Computed values

Within r2SCAN meta-GGA, K₃SbS₄ (space group Cmc2₁, #36) is found to have a Fröhlich α for holes of 3.9 and a Fröhlich α for electrons of 3.0. Mo₂SeS₃ (space group P3m1, #156) was studied in r2SCAN meta-GGA, where its Fröhlich α for holes equals 0.019 and its Fröhlich α for electrons equals 0.020. HgZnSe₂ (space group Pmn2₁, #31) was studied in r2SCAN meta-GGA, where its Fröhlich α for holes equals 0.79 and its Fröhlich α for electrons equals 0.29. FeAl₃ (space group P4₂/mnm, #136) was studied in r2SCAN meta-GGA, where its Fröhlich α for holes equals 0.33 and its Fröhlich α for electrons equals 0.41. Within r2SCAN meta-GGA, Ag₂ZnSnTe₄ (space group I4̄, #82) is found to have a Fröhlich α for holes of 0.18 and a Fröhlich α for electrons of 0.092. Within r2SCAN meta-GGA, Ag2In2TeSe3 (space group C2) is found to have a Fröhlich α for holes of 0.39 and a Fröhlich α for electrons of 0.17. BaYCuTe₃ (space group Cmcm, #63) was studied in r2SCAN meta-GGA, where its Fröhlich α for holes equals 1.1 and its Fröhlich α for electrons equals 1.2. Al₅P₃Se₃ (space group Pmm2, #25) was studied in r2SCAN meta-GGA, where its Fröhlich α for holes equals 0.93 and its Fröhlich α for electrons equals 0.50. orthorhombic LaRhO₃ was studied in r2SCAN meta-GGA, where its Fröhlich α for holes equals 1.4 and its Fröhlich α for electrons equals 1.8. Within r2SCAN meta-GGA, SrZrN₂ (space group R3̄m, #166) is found to have a Fröhlich α for holes of 1.1 and a Fröhlich α for electrons of 0.87. Within r2SCAN meta-GGA, SrSiO3 (space group P-1) is found to have a Fröhlich α for holes of 9.3 and a Fröhlich α for electrons of 2.9. Within r2SCAN meta-GGA, Sr₂MgSb₂ (space group Cmc2₁, #36) is found to have a Fröhlich α for holes of 0.98 and a Fröhlich α for electrons of 0.79. Within r2SCAN meta-GGA, Cu₂SiSe₃ (space group Cc, #9) is found to have a Fröhlich α for holes of 0.24 and a Fröhlich α for electrons of 0.11. Within r2SCAN meta-GGA, SrHfO3 (space group Pnma) is found to have a Fröhlich α for holes of 8.4 and a Fröhlich α for electrons of 2.6. Within r2SCAN meta-GGA, BaNiO₂ (space group Cmcm, #63) is found to have a Fröhlich α for holes of 5.6 and a Fröhlich α for electrons of 4.8. MgB₇ (space group Imma, #74) was studied in r2SCAN meta-GGA, where its Fröhlich α for holes equals 2.3 and its Fröhlich α for electrons equals 1.8.